Crystal	Symmetry	System	Theory	Remark	Substitution energy E_sub [eV]
cadmium diarsenide (CdAs2)	I4122	Na_Cd, on 1 of 8 sublattice sites	rSCAN	doubtful: it includes the strain energy of another functional's geometry	0.1
Sc5InAl2	I4/mcm	Lu_Sc (6-fold site), on 1 of 20 sublattice sites	r2SCAN meta-GGA	-	0.2
SrCa2ZnN	Pmmm	K substituting for Sr, 1 in 6	optB88-vdW	doubtful: it includes the strain energy of another functional's geometry	1.4
Sb2Se2Te	R-3m	S_Te, on 1 of 7 sublattice sites	r2SCAN+D3(BJ)	-	-0.2
In4P2AsSb	Cm	Se_As (site 2 of 2), on 1 of 6 sublattice sites	DFT-LDA	doubtful: it includes the strain energy of another functional's geometry	-0.1
ZrTaCSn	P-3m1	O substituting for C (next to 6 Zr), 1 in 8	r2SCAN meta-GGA	-	-2.7
FeAl3Si2	I4cm	Mn_Fe, on 1 of 4 sublattice sites	r2SCAN meta-GGA	-	0.1
ordered Sr0.125Ca0.875	Fm-3m	Ba_Sr, on 1 of 4 sublattice sites	DFT (PBEsol)	-	0.1
Ba2SH2	P-3m1	Se substituting for S, 1 in 6	DFT (PBEsol)	-	0.2
MgAu5Ag2	C2/m	Cd_Mg, on 1 of 4 sublattice sites	DFT (PBEsol)	-	1.1
1T-PtSe2	P-3m1	Al substituting for Pt, 1 in 9	vdW-DF-cx	doubtful: it includes the strain energy of another functional's geometry	-1.4
HfPd9Zn2	P4/mmm	In_Pd (site 2 of 4), on 1 of 36 sublattice sites	DFT (PBEsol)	-	-1.4
Ba2GeBi2	C2/m	Ca_Ba (10-fold site), on 1 of 12 sublattice sites	WC	doubtful: it includes the strain energy of another functional's geometry	0.8
Nb6PtAg	Pm-3	Au_Pt, on 1 of 4 sublattice sites	r2SCAN meta-GGA	-	1.4
L12 TiPt3	Pm-3m	Au substituting for Ti, 1 in 8	optB88-vdW	doubtful: it includes the strain energy of another functional's geometry	2.6
Cd3Zn2S2Se3	Cm	I_Se (next to 1 Cd and 3 Zn), on 1 of 9 sublattice sites	HSE06 hybrid DFT	doubtful: it includes the strain energy of another functional's geometry	1.7